Computed values

## bare Pt(111) surface, MoO2Cl2 adsorbed on a full inhibitor layer of bis(dimethylamino)dimethylsilane (bound by SiMe2(NMe2)2 → SiC6H17N2* + ½ H2; 1.2 per nm²), less one molecule per cell,, in-plane cell area 1.67 nm²
r2SCAN+rVV10 results
minimum Cl(molecule)–Pt(surface) distance: 2.36 Å
minimum Mo(molecule)–Pt(surface) distance: 2.51 Å
precursor Mo height above the top non-hydrogen atom of the undisturbed layer: -2.5 Å
net charge of the adsorbed molecule by Bader charge analysis: -0.37 e